tetragonal Co2 Mo2 W1 in No. 107 by r²SCAN => net spin moment 0.39 μ_B/atom
Fe2 O3, (100)-oriented slab, ~10 Å thick, outermost Fe replaced by Co by r²SCAN (remark: doubtful: the cell isn't fully relaxed) => net spin moment 1.07 μ_B/atom
cubic Co1 Hf1 Ir1 Sc1 in No. 216, (110)-oriented surface, slab thickness = 6.7 Å by PBEsol => net spin moment 0.02 μ_B/atom
tetragonal Ge2 Mn1 Sc2 in No. 127 by PBEsol (remark: not the ground state) => net spin moment 0.47 μ_B/atom